DFT results

MS2 predicts that B2CPd2Y (space group I4/mmm) has an electronic density of states near the Fermi level (within about 0.2 eV) of 0.430 states/eV per atom.
r²SCAN predicts that Sc2ZnGeO6 (space group R3) has a mh* (harmonic average over directions) of 1.573 m0.
PBEsol+U predicts that NiSnF6 (space group R-3) has a magnetic moment of 0.2 Bohr magnetons per atom.
PBEsol predicts that Cu2IrMg (space group P4/mmm) (remark: without LO-TO splitting) has a top zone-centre optical mode of 330 cm-1.
r2SCAN+SOC gives GeHfMo (space group Pnma) ((100) biaxial strain, ε∥ = +4.5%, ε⊥ = 0) an electronic density of states near the Fermi level (within about 0.4 eV) of 0.459 states/eV per atom.
PBEsol gives AgAsMgS4 (space group I-4) a c13 of 25.66 GPa, a c33 of 39.69 GPa, a c44 of 20.28 GPa, a Hill-averaged Poisson ratio of 0.284, a longitudinal wave speed cL in a polycrystal of 3.991 km s⁻¹ and a vt (polycrystal) of 2.191 km s⁻¹.
PBEsol predicts that Mg2SnPbS2Se2 (space group Cm) has a longitudinal wave speed cL in a polycrystal of 4.154 km s⁻¹, a vt (polycrystal) of 2.189 km s⁻¹ and a Debye temperature derived from elastic moduli of 258.1 K.
r²SCAN gives NiPtSi (space group P4/nmm) a mean atomic volume of 13 Å^3/atom.